Simulation summary

| compound | system | theory | remark | result |
|---|---|---|---|---|
| ferroelectric SrBi2Ta2O9 | Mo substitutional on Ta | DFT-HSE06 | - | distance from the Mo atom to its nearest neighbour, O (charge +1) 1.76 Å; displacement of the Mo atom from the lattice site (charge +1) 0.05 Å; distance from the Mo atom to its nearest neighbour, O (charge 0) 1.75 Å; displacement of the Mo atom from the lattice site (charge 0) 0.02 Å; distance from the Mo atom to its nearest neighbour, O (charge -1) 1.82 Å; displacement of the Mo atom from the lattice site (charge -1) 0.02 Å |
| rhombohedral BaTiO3 | Mo substitutional on Ba | DFT-r2SCAN | this charge state isn't settled | distance from the Mo atom to its nearest neighbour, O (charge +4) 1.65 Å; displacement of the Mo atom from the lattice site (charge +4) 1.16 Å; distance from the Mo atom to its nearest neighbour, O (charge +3) 1.64 Å; displacement of the Mo atom from the lattice site (charge +3) 1.08 Å; distance from the Mo atom to its nearest neighbour, O (charge +2) 1.99 Å; displacement of the Mo atom from the lattice site (charge +2) 1.07 Å |
| macedonite (PbTiO3) | Mo in an interstitial position | DD-RSH-CAM | - | distance from the Mo atom to its nearest neighbour, O (charge +1) 2.06 Å; distance from the Mo atom to its nearest neighbour, O (charge 0) 2.06 Å |